transition-state theory on r2SCAN+rVV10 gives the reaction AsH2C(CH3)3(g) + Cl* → AsHC(CH3)3* + HCl(g) (exchange with a surface group; the molecule's H atom bonds to the surface group's Cl atom, and the rest of the molecule stays on the surface) at a surface Ga atom on otherwise clean GaAs(001)-c(4×4)α (a neighbouring As bears H, the dimer is the middle one of its block, 1.28 nm² cell) (remark: not checked against measurements; the barrier may be largely the molecule's release from another site) a log10 of the surface reaction rate constant in s⁻¹, starting from the adsorbed state, at 400 °C of 0.9, a log10 of the surface reaction rate constant in s⁻¹, starting from the adsorbed state, at 550 °C of 3.2 and a log10 of the surface reaction rate constant in s⁻¹, starting from the adsorbed state, at 700 °C of 4.7.
transition-state theory on r2SCAN+rVV10 gives the reaction O-InCl2* + Sb(SiMe3)3 → O-InCl(Sb(SiMe3)2)* + SiMe3Cl (ligand swap with a co-reactant; following O-H* + InCl3 → O-InCl2* + HCl; the grafted In is bonded to one O and one OH of the surface) on α-cristobalite SiO2(101) with 4.9 single silanols per nm² (1.63 nm² cell) (remark: not checked against measurements) a log10 of the surface reaction rate constant in s⁻¹, starting from the adsorbed state, at 100 °C of -2.7, a log10 of the surface reaction rate constant in s⁻¹, starting from the adsorbed state, at 200 °C of 0.5, a log10 of the surface reaction rate constant in s⁻¹, starting from the adsorbed state, at 300 °C of 2.6 and a log10 of the surface reaction rate constant in s⁻¹, starting from the adsorbed state, at 400 °C of 4.1.